Calculated properties

[r²SCAN] cubic ZnRu2W (Fm-3m, #225), under 5 GPa: lowest optical phonon frequency at Γ (imaginary shown as negative) = 147.6 cm^-1